Calculated properties

r²SCAN run on BaSi2TeO8 (C2/m) finished: minimum Si–O interatomic distance = 1.57 angstrom, minimum Te–O interatomic distance = 1.88 angstrom, minimum Ba–O interatomic distance = 2.74 angstrom
r²SCAN run on CaZn2 (No. 227) finished: density of states at the Fermi level = 0.51 per eV per atom
r²SCAN run on Fr3AmSb2O6 (P-3m1) finished: 6d orbital population per Am atom (occupied states) = 1.3, mean energy of the filled americium 6d states measured from the valence band edge = -4.30 eV, 5f orbital population per Am atom (occupied states) = 6.2, mean energy of the filled americium 5f states measured from the valence band edge = -0.60 eV, 5s orbital population per Sb atom (occupied states) = 1.3, mean energy of the filled antimony 5s states measured from the valence band edge = -7.83 eV
r2SCAN+rVV10 run on AgGaSnS4 (No. 82) finished: rigidity modulus = 16.6 GPa, Young's modulus = 43.4 GPa, Poisson's ratio = 0.31, crystal density = 4.26 g/cm³, bulk modulus B = 37.4 GPa, universal anisotropy index A^U = 1.5